Ti₆CN₂ in P4₂/mnm by r2SCAN -> density 4.82 g/cm³, energy above competing phases -3 meV/atom, cohesive energy 6.26 eV/atom, states at Fermi level 0.47 per eV per atom